Formula; Space group; Case; Method; Remark; Work function Φ [eV]
ScZr3Cu4(110) surface; P4/mmm; 4.5 Å thick; DFT (PBEsol); -; 3.46
Zr2Ti3RuN6(010) surface; C2/m; 13.8 Å thick; hybrid DFT (HSE06); -; 2.72
Sc2AsS(11-20) surface; R-3m; 7.5 Å thick; r²SCAN+D3(BJ)-ATM; -; 3.54
TiV2Mo; -; (110) film, about 9 Å thick; HISS; -; 4.61
TiVO3(100) surface; P21/m; 9.1 Å thick; hybrid DFT (HSE06); doubtful; 4.76
ScSnO2; R-3m; (11-20) surface, 8.0 Å film; MS1; doubtful; 3.31
CuInSn(110) surface; F-43m; 8.9 Å thick; GAM; doubtful; 4.08
TiNiSi(10-10) surface; P-62m; 10.5 Å thick; HISS; -; 3.52
Ti3Te(111) surface; Pm-3m; 11.8 Å thick; mBEEF; -; 3.88
TaCo3; I4/mmm; (100) surface, 3.6 Å film; hybrid DFT (HSE06); doubtful; 4.00
CrIrNi(010) surface; P21/m; 8.3 Å thick; hybrid DFT (HSE06); -; 5.13
WRuO4(010) surface; Cmmm; 10.3 Å thick; DFT (r2SCAN); -; 5.09
LiCrSe2(11-20) surface; R-3m; 3.7 Å thick; hybrid DFT (HSE06); -; 5.19
CoNi2Sn4; C2/m; (110) surface, 7.6 Å film; r²SCAN+rVV10; -; 4.60
Zr2In; C2/m; (100) surface, 11.5 Å film; DFT (r2SCAN); -; 4.46
HfRhAl(100) surface; Pnma; 12.6 Å thick; DFT (PBEsol); -; 3.32